First-principles data

[transition-state theory on HSE06-D3(BJ)//r2SCAN+rVV10] hydroxylated m-HfO2(-111) (2.3 terminal OH/nm², 2.3 bridging OH/nm²), reaction O-H* + MoF6 → O-MoF5* + HF (with that O pulled off the surface), 1.31 nm² cell, gas at 10 Pa (remark: r2SCAN+rVV10 missed its lab check on sticking probabilities; a lower path may exist; includes a rearrangement of the surface; the adsorbed and transition states count from slightly different forms of the surface; the adsorbed molecule has a nearly broken bond; with estimated vibrations): log₁₀ of the net reaction rate per surface site (s⁻¹) at 150 °C, side reactions ignored = 4.2, log₁₀ of the net reaction rate per surface site (s⁻¹) at 250 °C, side reactions ignored = 4.2, log₁₀ of the net reaction rate per surface site (s⁻¹) at 350 °C, side reactions ignored = 4.2, log₁₀ of the net reaction rate per surface site (s⁻¹) at 450 °C, side reactions ignored = 4.1
[transition-state theory on optB88-vdW//r2SCAN+rVV10] bare (110) face of copper, reaction MoO2Cl2 → MoO2Cl* + Cl* at a full inhibitor layer of butanethiol (bound by BuSH → C4H9S* + ½ H2; 5.6 per nm²), 1.08 nm² cell, gas at 10 Pa (remark: not checked against measurements; from a constrained structure, not a true saddle; the inhibitors move aside, over an unknown barrier; the product can fall back, so it assumes a further step that takes 1 s; the top may be a constrained point on the way into the layer; with estimated vibrations): log₁₀ of the net reaction rate per surface site (s⁻¹) at 250 °C, side reactions ignored = -18.1, log₁₀ of the net reaction rate per surface site (s⁻¹) at 400 °C, side reactions ignored = -14.4, log₁₀ of the net reaction rate per surface site (s⁻¹) at 550 °C, side reactions ignored = -13.9
[transition-state theory on ωB97M-V//r2SCAN+rVV10] amorphous SiO2 film surface with an areal OH density of 4.1/nm², reaction O-[C3H9Si]* + GaCl3 → O-GaCl2* + [C3H9Si]Cl at a full inhibitor layer of (dimethylamino)trimethylsilane (bound by SiMe3(NMe2) + H* → SiC3H9* + C2H7N; 2.8 per nm²), 1.45 nm² cell, gas at 10 Pa (remark: not checked against measurements; one patch of a glass that a learned potential made; the slab has a lower form; with estimated vibrations): log₁₀ of the net reaction rate per surface site (s⁻¹) at 150 °C, side reactions ignored = -9.7, log₁₀ of the net reaction rate per surface site (s⁻¹) at 250 °C, side reactions ignored = -8.0, log₁₀ of the net reaction rate per surface site (s⁻¹) at 350 °C, side reactions ignored = -6.9
[transition-state theory on r2SCAN+rVV10] bare TiN(100), reaction Ru(tmm)(CO)3 → Ru(tmm)(CO)2* + CO* (Ru(tmm)(CO)3 = tricarbonyl(trimethylenemethane)ruthenium) at a full inhibitor layer of dichlorodimethylsilane (bound by SiMe2Cl2 → SiC2H6Cl* + Cl*; 1.7 per nm²), less one molecule per cell,, 1.78 nm² cell, gas at 10 Pa (remark: not checked against measurements; from a constrained structure, not a true saddle; its electronic state is in doubt; the product can fall back, so it assumes a further step that takes 1 s; with estimated vibrations): log₁₀ of the net reaction rate per surface site (s⁻¹) at 150 °C, side reactions ignored = -10.0, log₁₀ of the net reaction rate per surface site (s⁻¹) at 250 °C, side reactions ignored = -10.7, log₁₀ of the net reaction rate per surface site (s⁻¹) at 350 °C, side reactions ignored = -11.1
[transition-state theory on rev-vdW-DF2//r2SCAN+rVV10] bare (110) face of tungsten, reaction [C4H9S]* + Mo(NMe2)4 → NMe2* + [C4H9S]Mo(NMe2)3 (Mo(NMe2)4 = tetrakis(dimethylamido)molybdenum) at a full inhibitor layer of butanethiol (bound by BuSH → C4H9S* + ½ H2; 6.1 per nm²), 1.48 nm² cell, gas at 10 Pa (remark: not checked against measurements; a structure isn't fully relaxed; an inhibitor lifts off the surface, over an unknown barrier; from a constrained structure, not a true saddle; its electronic state is in doubt; the final products' energy is unknown; with estimated vibrations): log₁₀ of the net reaction rate per surface site (s⁻¹) at 150 °C, side reactions ignored = -100.0, log₁₀ of the net reaction rate per surface site (s⁻¹) at 250 °C, side reactions ignored = -82.1, log₁₀ of the net reaction rate per surface site (s⁻¹) at 350 °C, side reactions ignored = -69.9
[transition-state theory on r2SCAN+rVV10] AlN(0001), with NH2 on three in four of the top Al atoms and NH3 on the rest, carrying the product of N-H* + Ru(cymene)(chd) → N-Ru(cymene)(chd·H)*, reaction Ru(cymene)(chd·H)* + H2 → RuH(cymene)* + chd·H2, 1.00 nm² cell, gas at 10 Pa (remark: not checked against measurements; a higher saddle may lie on the way; a lower path may exist; the polar slab has an unscreened field; the precursor's own reaction is doubtful; with estimated vibrations): log₁₀ of the net reaction rate per surface site (s⁻¹) at 150 °C, side reactions ignored = -8.0, log₁₀ of the net reaction rate per surface site (s⁻¹) at 250 °C, side reactions ignored = -5.5, log₁₀ of the net reaction rate per surface site (s⁻¹) at 350 °C, side reactions ignored = -3.8, log₁₀ of the net reaction rate per surface site (s⁻¹) at 450 °C, side reactions ignored = -2.6
[transition-state theory on rev-vdW-DF2//r2SCAN+rVV10] bare (0001) face of ruthenium, reaction [C3H5O]* + HfCl4 → Cl* + [C3H5O]HfCl3* at a full inhibitor layer of acetone (bound by acetone → C3H5O* + ½ H2; 4.4 per nm²), 1.57 nm² cell, gas at 10 Pa (remark: not checked against measurements; from a constrained structure, not a true saddle; the product can fall back, so it assumes a further step that takes 1 s; the top may be a constrained point on the way into the layer; with estimated vibrations): log₁₀ of the net reaction rate per surface site (s⁻¹) at 150 °C, side reactions ignored = -4.3, log₁₀ of the net reaction rate per surface site (s⁻¹) at 250 °C, side reactions ignored = -6.0, log₁₀ of the net reaction rate per surface site (s⁻¹) at 350 °C, side reactions ignored = -7.1